First-principles data

compound & symmetry & functional & result & expt. \\
\hline
ScV₂Ga₄ & I4/mmm, #139 & DFT-r2SCAN & calculated band gap 0.00 eV & - \\
Sm₂(CN₂)₃ & R3̄c, #167 & DFT-r2SCAN & density 3.63 g/cm³; energy above competing phases 35 meV/atom & - \\
Sc₂GeTe₄ & R3̄m, #166 & DFT-r2SCAN & shear modulus 16 GPa; Young's modulus 40 GPa & - \\
potassium pentafluorotellurate & Pbcm, #57 & DFT-r2SCAN & density 3.58 g/cm³; energy above competing phases -42 meV/atom; cohesive energy 3.64 eV/atom & density = 3.54 g/cm³ (single crystal, X-ray density, single-crystal X-ray diffraction) \\